Calculated properties

With HSE06+D3(BJ)//r2SCAN+rVV10, we obtain for a 4-atom Zn cluster on monolayer h-BN (lowest form found, unreacted with the surface) (remark: the same calculation in r2SCAN+rVV10 missed its lab check) a binding energy per atom against isolated adatoms (positive if bound) of 0.13 eV, a binding energy per atom against free atoms (positive if bound) of 0.36 eV and an energy to split into adsorbed clusters of 2 and 2 atoms of 0.34 eV.
With HSE06+D3(BJ)//r2SCAN+rVV10, we obtain for a 6-atom Ti cluster on monolayer WS2 (lowest form found, unreacted with the surface) (remark: the same calculation in r2SCAN+rVV10 missed its lab check; the intact adatom is only metastable; rests on an intact structure that is metastable against reacting with the surface; the program warned about an electronic state) a binding energy per atom against isolated adatoms (positive if bound) of 1.29 eV.
Calculations on a cluster of 6 Ni atoms on the bare RuO2(110) surface (minimum-energy configuration found, non-reacted with the surface) with r2SCAN+rVV10 (remark: this method missed its lab check; rests on an intact structure that is metastable against reacting with the surface; the slab's magnetism may be an artefact) yield a binding energy per atom against isolated adatoms (positive if bound) of 0.67 eV, an energy to detach one atom as an isolated adatom of 0.80 eV, an energy per atom relative to the bulk metal of 0.81 eV, a binding energy per atom against free atoms (positive if bound) of 4.04 eV, an energy to split into adsorbed clusters of 4 and 2 atoms of 0.89 eV and an energy to split into adsorbed clusters of 3 and 3 atoms of 0.75 eV.
Calculations on Sb3 cluster on Ir(111) (minimum-energy configuration found, non-reacted with the surface) with PBEsol (remark: the same calculation in r2SCAN+rVV10 missed its lab check) yield a binding energy per atom against isolated adatoms (positive if bound) of -0.08 eV, an energy to detach one atom as an isolated adatom of -0.16 eV and a binding energy per atom against free atoms (positive if bound) of 4.89 eV.
With r2SCAN+rVV10, we obtain for a 3-atom Co cluster on β-Si3N4(10-10) with 4.5 NH2 and 4.5 NH per nm² (minimum-energy configuration found, non-reacted with the surface) (remark: this method missed its lab check; may include a change of the surface itself; an atom lies within the surface; the flat form isn't level) a binding energy per atom against isolated adatoms (positive if bound) of 1.05 eV, an energy to detach one atom as an isolated adatom of 1.75 eV and a binding energy per atom against free atoms (positive if bound) of 2.43 eV.
Calculations on Sb 2-atom cluster supported on TiN(111) with a complete F layer occupying the next layer of N sites (minimum-energy configuration found, non-reacted with the surface) with PBEsol (remark: the same calculation in r2SCAN+rVV10 missed its lab check; rests on an intact structure that is metastable against reacting with the surface; an idealized termination) yield a binding energy per atom against isolated adatoms (positive if bound) of 1.75 eV and an energy to detach one atom as an isolated adatom of 3.51 eV.
Calculations on a 3-atom Bi cluster on θ-TaN(0001), with a full layer of NH in the places of the next N (lowest form found, unreacted with the surface) with r2SCAN+rVV10 (remark: this method missed its lab check; the intact adatom is only metastable; the program warned about an electronic state; the slab's magnetism may be an artefact; an idealized termination) yield a binding energy per atom against isolated adatoms (positive if bound) of 1.32 eV and an energy to detach one atom as an isolated adatom of 2.03 eV.
Calculations on a 5-atom Zn cluster on bare NiAl(110) (lowest form found, unreacted with the surface) with RPBE (remark: the same calculation in r2SCAN+rVV10 missed its lab check; the flat form isn't level) yield a binding energy per atom against isolated adatoms (positive if bound) of 0.14 eV, an energy per atom relative to the bulk metal of -0.06 eV, a binding energy per atom against free atoms (positive if bound) of 0.80 eV and an energy to split into adsorbed clusters of 3 and 2 atoms of 0.40 eV.
With PBEsol, we obtain for a cluster of 3 Ru atoms on the bare GaN(10-10) surface (minimum-energy configuration found, non-reacted with the surface) (remark: the same calculation in r2SCAN+rVV10 missed its lab check; the intact adatom is only metastable; the flat form isn't level) a binding energy per atom against isolated adatoms (positive if bound) of 1.17 eV and an energy to detach one atom as an isolated adatom of 1.11 eV.
Calculations on a 2-atom Ir cluster on hydroxylated α-Al2O3(0001), with 15.3 bridging OH per nm² (lowest form found, unreacted with the surface) with rev-vdW-DF2 (remark: the same calculation in r2SCAN+rVV10 missed its lab check; the intact adatom is only metastable) yield a binding energy per atom against isolated adatoms (positive if bound) of 1.71 eV and an energy to detach one atom as an isolated adatom of 3.42 eV.
Calculations on Re5 cluster on Mo(110) (minimum-energy configuration found, non-reacted with the surface) with RPBE (remark: the same calculation in r2SCAN+rVV10 missed its lab check) yield a binding energy per atom against isolated adatoms (positive if bound) of 0.28 eV, an energy to detach one atom as an isolated adatom of 0.37 eV, an energy per atom relative to the bulk metal of 0.90 eV, a binding energy per atom against free atoms (positive if bound) of 6.14 eV and an energy to split into adsorbed clusters of 3 and 2 atoms of 0.88 eV.
Calculations on a 3-atom Nb cluster on hydroxylated monoclinic HfO2(-111), with 2.3 terminal OH and 2.3 bridging OH per nm² (minimum-energy configuration found, non-reacted with the surface) with rev-vdW-DF2 (remark: the same calculation in r2SCAN+rVV10 missed its lab check; may include a change of the surface itself; rests on an intact structure that is metastable against reacting with the surface) yield a binding energy per atom against isolated adatoms (positive if bound) of 1.66 eV, an energy to detach one atom as an isolated adatom of 2.31 eV and an energy per atom relative to the bulk metal of 2.69 eV.
Calculations on a 2-atom Ag cluster on monolayer MoSe2 (lowest form found, unreacted with the surface) with PBEsol (remark: the same calculation in r2SCAN+rVV10 missed its lab check) yield a binding energy per atom against isolated adatoms (positive if bound) of 0.54 eV, an energy to detach one atom as an isolated adatom of 1.09 eV, an energy per atom relative to the bulk metal of 1.73 eV and a binding energy per atom against free atoms (positive if bound) of 1.36 eV.
With RPBE, we obtain for Bi6 cluster on Ag(111) (minimum-energy configuration found, non-reacted with the surface) (remark: the same calculation in r2SCAN+rVV10 missed its lab check; a larger cell may hold a lower, longer shape) a binding energy per atom against isolated adatoms (positive if bound) of 0.41 eV, an energy to detach one atom as an isolated adatom of 0.40 eV, a binding energy per atom against free atoms (positive if bound) of 2.27 eV, an energy to split into adsorbed clusters of 4 and 2 atoms of 0.29 eV and an energy to split into adsorbed clusters of 3 and 3 atoms of -0.15 eV.
Calculations on a 2-atom In cluster on Rh(111) (lowest form found, unreacted with the surface) with r2SCAN+rVV10 (remark: this method missed its lab check; the slab's magnetism may be an artefact) yield a binding energy per atom against isolated adatoms (positive if bound) of 0.03 eV, an energy to detach one atom as an isolated adatom of 0.06 eV and a binding energy per atom against free atoms (positive if bound) of 3.76 eV.
With PBEsol, we obtain for Mg3 cluster on Ru(0001) (minimum-energy configuration found, non-reacted with the surface) (remark: the same calculation in r2SCAN+rVV10 missed its lab check; a much lower form may have been missed; the program warned about an electronic state; the heaped form may be barely stable, or a saddle) a binding energy per atom against isolated adatoms (positive if bound) of -0.10 eV, an energy to detach one atom as an isolated adatom of -0.18 eV, an energy per atom relative to the bulk metal of -0.78 eV and a binding energy per atom against free atoms (positive if bound) of 2.50 eV.
Calculations on Ru_2 adsorbed on the (2×1) O/W(110) surface with 0.50 ML O in triply coordinated sites (most stable isomer identified, with any surface reaction) with r2SCAN+rVV10 (remark: this method missed its lab check; may include a change of the surface itself; it reacts with the surface, and a lower structure may well be missing) yield a binding energy per atom against isolated adatoms (positive if bound) of 0.06 eV and an energy per atom relative to the bulk metal of 1.17 eV.
Calculations on Sn_6 cluster on the bare TiSi2(001) surface of the C54 phase (minimum-energy configuration found, non-reacted with the surface) with RPBE (remark: the same calculation in r2SCAN+rVV10 missed its lab check; the thin slab distorts; the surface is metastable, as it has a lower form) yield a binding energy per atom against isolated adatoms (positive if bound) of -0.08 eV, a binding energy per atom against free atoms (positive if bound) of 3.25 eV and an energy to split into adsorbed clusters of 4 and 2 atoms of 0.03 eV.
With RPBE, we obtain for Ta_2 adsorbed on bare NiSi(010) in the Pnma setting with b as the shortest cell edge (most stable isomer identified, with any surface reaction) (remark: the same calculation in r2SCAN+rVV10 missed its lab check; may include a change of the surface itself; it reacts with the surface, and a lower structure may well be missing; the thin slab distorts; the surface is metastable, as it has a lower form) a binding energy per atom against isolated adatoms (positive if bound) of 0.37 eV and an energy per atom relative to the bulk metal of 0.14 eV.
Calculations on the Nb_n cluster (n = 4) on silylated α-cristobalite SiO2(101) (OSiMe3 coverage 2.4 nm⁻², OH coverage 2.4 nm⁻²) (minimum-energy configuration found, non-reacted with the surface) with PBEsol (remark: the same calculation in r2SCAN+rVV10 missed its lab check; an atom lies within the surface; may include a change of the surface itself; rests on an intact structure that is metastable against reacting with the surface) yield a binding energy per atom against isolated adatoms (positive if bound) of 3.51 eV and an energy to detach one atom as an isolated adatom of 4.78 eV.
With rev-vdW-DF2, we obtain for a 5-atom Sn cluster adsorbed on H-passivated Si(100)-2×1, one H bonded to every dimer atom (minimum-energy configuration found, non-reacted with the surface) (remark: the same calculation in r2SCAN+rVV10 missed its lab check; the intact adatom is only metastable; rests on an intact structure that is metastable against reacting with the surface) a binding energy per atom against isolated adatoms (positive if bound) of 1.44 eV and an energy to detach one atom as an isolated adatom of 1.99 eV.
With rev-vdW-DF2, we obtain for Zn_4/4H-SiC(0001) with each topmost Si atom capped by one H (minimum-energy configuration found, non-reacted with the surface) (remark: the same calculation in r2SCAN+rVV10 missed its lab check; a larger cell may hold a lower, longer shape) a binding energy per atom against isolated adatoms (positive if bound) of 0.15 eV, an energy to detach one atom as an isolated adatom of 0.37 eV, an energy per atom relative to the bulk metal of 0.86 eV, a binding energy per atom against free atoms (positive if bound) of 0.25 eV and an energy to split into adsorbed clusters of 2 and 2 atoms of 0.52 eV.
With HSE06+D3(BJ)//r2SCAN+rVV10, we obtain for a 2-atom Sb cluster on monolayer 1T-SnS2 (lowest form found, unreacted with the surface) (remark: the same calculation in r2SCAN+rVV10 missed its lab check) a binding energy per atom against isolated adatoms (positive if bound) of 0.81 eV, an energy to detach one atom as an isolated adatom of 1.61 eV and a binding energy per atom against free atoms (positive if bound) of 1.65 eV.
With r2SCAN+rVV10, we obtain for In_5 adsorbed on pristine β-Mo2N(001) (minimum-energy configuration found, non-reacted with the surface) (remark: this method missed its lab check; the slab's magnetism may be an artefact) a binding energy per atom against isolated adatoms (positive if bound) of 0.15 eV, an energy to detach one atom as an isolated adatom of 0.17 eV, a binding energy per atom against free atoms (positive if bound) of 3.29 eV and an energy to split into adsorbed clusters of 3 and 2 atoms of 0.34 eV.